NaAlSSe (space group R3m) by PET-OMAD-S (machine-learned potential) => cell volume per atom 19.2 Å³/atom
NaLaZn3CdP4 (space group Pm, monoclinic) by GGA-PBEsol => crystallographic density D_x 4.976 g cm⁻³, average nearest-neighbor distance ⟨d_NN⟩ 2.523 angstrom, cell parameter a 6.908 angstrom, lattice parameter b 4.098 angstrom, c lattice constant 7.006 angstrom, β (conventional cell) 90.24 °
In5GaAs2P4 (space group P1, triclinic) by PET-OMat-S (machine-learned potential) => E_form -0.25 eV/atom
Ag2SnTe3 (space group Imm2, orthorhombic), (100) surface, 4.6 Å slab by LDA (remark: doubtful: it includes the strain energy of another functional's geometry) => surface energy γ 0.35 J/m^2
Pt3Si2 (space group Cmcm, orthorhombic) by MACE-MPA-0 (machine-learned potential) => Debye temperature from elastic constants 287.4 K
Al6As2PSb3 (space group Cm, monoclinic) by PET-OMat-S (machine-learned potential) => cell volume per atom 26.3 Å³/atom
Heusler Co2MnSi (space group Fm-3m, cubic), (110) surface, 3.9 Å slab by LDA => vacuum work function 4.98 eV
Bi2O2Se (space group I4/mmm, tetragonal), (101) surface, 11.1 Å slab by r²SCAN => IP 4.74 eV [observed: Bi2O2Se (I4/mmm): ionisation energy 5.1 eV (n-type, valence band level)]